First-principles data

When rhombohedral Tc₃ScCu₃SmO₁₂ [#148] is calculated with r2SCAN+U+rVV10 (remark: 4f moments left out), the largest site-resolved magnetic moment is 1.59 Bohr magnetons, the saturation magnetisation μ_0M_s is 0.33 T and the magnetic energy difference ΔE = E<sub>other</sub> − E<sub>FM</sub> (lowest-energy other order) is -117 meV per magnetic atom.

We ran r2SCAN on KSrNbVO<sub>6</sub> (001) [No. 70] (remark: perhaps lowered by a distortion) and found that its surface energy per unit area is 0.95 J m-2.

When Ba<sub>2</sub>CaTeO<sub>6</sub> [No. 225] is calculated with r2SCAN+rVV10, the mass density is 6.08 g/cm^3, the decomposition energy (negative if stable) is -99 meV/atom and the cohesive energy per atom is 5.34 eV atom⁻¹. Measurements on Ba2CaTeO6 (Fm-3m) find a density of 6.04 g/cm³ (perovskite-type, X-ray density).

We ran r2SCAN+rVV10 on half-Heusler MgAgSb and found that its mass density is 6.19 g/cm^3, its decomposition energy (negative if stable) is 20 meV/atom, its cohesive energy per atom is 2.85 eV atom⁻¹ and its total density of states (TDOS) at E<sub>F</sub> is 0.12 per eV per atom.

When Mg3SbN [P63/mmc] is calculated with r2SCAN, the shear modulus is 53 GPa and the elastic modulus (E) is 128 GPa.

When Nb<sub>4</sub>Fe<sub>4</sub>CoSb<sub>4</sub> [No. 215] (double counting: fixed, bands: r2scan, kelvin: 600) is calculated with r2SCAN+DMFT at 600 K with a fixed double counting, the percentage of magnetic-ion-derived states at the poorer edge of the DMFT gap E<sub>g</sub>, reported as 0 if E<sub>g</sub> is zero or set by a wide band is 0.00 %.

When Co<sub>2</sub>In<sub>2</sub>ZrTeO<sub>10</sub> [No. 14] is calculated with r2SCAN+U+rVV10, the mean atomic volume is 11.4 Å³/atom.

We ran r2SCAN+rVV10 on Cu2P2O7 [P-1] and found that its heat of formation is -1.82 eV atom⁻¹.

When BiRuF<sub>7</sub> [No. 12] is calculated with r2SCAN+rVV10 (remark: the magnetic order is undecided), the largest site-resolved magnetic moment is 1.06 Bohr magnetons, the saturation magnetisation μ_0M_s is 0.00 T and the magnetic energy difference ΔE = E<sub>other</sub> − E<sub>FM</sub> (lowest-energy other order) is -1 meV per magnetic atom.

We ran r2SCAN on MnZn<sub>2</sub> [No. 191] and found that its mean atomic volume is 14.3 Å³/atom.

When Fe<sub>2</sub>TaAl (0001) [No. 156] is calculated with r2SCAN, the surface energy per unit area is 2.30 J m-2.

We ran r2SCAN on Mn<sub>2</sub>Fe<sub>3</sub>Al<sub>3</sub> [No. 71] and found that its mass density is 5.66 g/cm^3, its decomposition energy (negative if stable) is 63 meV/atom, its cohesive energy per atom is 4.10 eV atom⁻¹ and its total density of states (TDOS) at E<sub>F</sub> is 0.48 per eV per atom.

When PtAu<sub>2</sub>MoO<sub>6</sub> [No. 15] is calculated with r2SCAN, the mean atomic volume is 14.9 Å³/atom.

When NiGaTe<sub>2</sub> [No. 166] is calculated with r2SCAN+rVV10, the mass density is 6.88 g/cm^3, the decomposition energy (negative if stable) is 35 meV/atom, the cohesive energy per atom is 3.54 eV atom⁻¹ and the total density of states (TDOS) at E<sub>F</sub> is 0.30 per eV per atom.

When Na<sub>2</sub>CoO<sub>3</sub> [No. 36] is calculated with r2SCAN, the mass density is 3.03 g/cm^3, the decomposition energy (negative if stable) is 20 meV/atom and the cohesive energy per atom is 4.02 eV atom⁻¹.

We ran r2SCAN+U on Li8Mn3Si4O15 [P21] and found that its heat of formation is -2.66 eV atom⁻¹.

When Ba<sub>2</sub>Mn<sub>2</sub>O<sub>5</sub> [No. 5] is calculated with HSE06, the calculated energy gap is 2.65 eV.

We ran r2SCAN+rVV10 on ZnBe<sub>2</sub>Se<sub>3</sub> [No. 169] and found that its total magnetic moment per atom is 0.00 μ_B/atom.

When Ga<sub>3</sub>Ge<sub>2</sub> [No. 166] is calculated with r2SCAN, the heat of formation is 0.05 eV atom⁻¹.

When TiMo3Sn2 [P3m1] is calculated with r2SCAN (remark: the magnetic order is undecided), the largest site-resolved magnetic moment is 0.71 Bohr magnetons, the saturation magnetisation μ_0M_s is 0.02 T, the magnitude of the spin polarization at the Fermi level is 11 % and the magnetic energy difference ΔE = E<sub>other</sub> − E<sub>FM</sub> (lowest-energy other order) is 0.0 meV per magnetic atom.

We ran r2SCAN on AgTiVO<sub>5</sub> [No. 11] (spin polarization neglected) and found that its mean atomic volume is 12.7 Å³/atom.

We ran HSE06 on YScF<sub>6</sub> [No. 225] and found that its calculated minimum direct energy gap is 9.37 eV.

When Mn<sub>2</sub>CoGeC [No. 123] is calculated with r2SCAN, the total magnetic moment per atom is 0.00 μ_B/atom.

When Ba<sub>2</sub>VO<sub>4</sub> [No. 139] is calculated with r2SCAN, the shear modulus is 51 GPa and the elastic modulus (E) is 130 GPa.

When NiFeHTeO6 [P21] is calculated with r2SCAN+U, the heat of formation is -1.30 eV atom⁻¹.

When Hf5B2 [C2/m] is calculated with r2SCAN, the mean atomic volume is 17.0 Å³/atom.

When BiGa<sub>3</sub>O<sub>6</sub> [No. 36] is calculated with PET-MAD, harmonic, on a structure that the potential relaxed and DFT didn't, the frequency of the softest zone-centre optic mode with a machine-learning interatomic potential (negative when imaginary) is 49 cm⁻¹, the highest zone-centre mode wavenumber from an ML force field neglecting LO/TO splitting is 871 cm⁻¹, the phonon ω<sub>min</sub> over cell-doubling q (ML potential, < 0 if imaginary) is 26 cm⁻¹, the most negative phonon frequency (MLIP, 0 if no imaginary modes) is 0 cm⁻¹, the highest phonon wavenumber calculated with a machine-learning force field is 877 cm⁻¹ and the average phonon frequency from a machine-learning interatomic potential is 355 cm⁻¹.

We ran r2SCAN+U on MnZrO3 [Ibca] and found that its shear modulus is 64 GPa and its elastic modulus (E) is 170 GPa.

We ran r2SCAN on the (110) surface of Ga2Si2O7 [C2/m] and found that its ionization potential (IP) is 8.25 eV.

We ran r2SCAN+U on CoMn<sub>2</sub>O<sub>5</sub> [No. 9] and found that its heat of formation is -1.73 eV atom⁻¹.

When Fe(OH)<sub>3</sub>·H<sub>2</sub>O [No. 146] is calculated with r2SCAN+U+rVV10, the bulk modulus is 49 GPa.

We ran r2SCAN on triclinic Ba₂CuTaTe₅ [P1, No. 1] and found that its heat of formation is -1.05 eV atom⁻¹.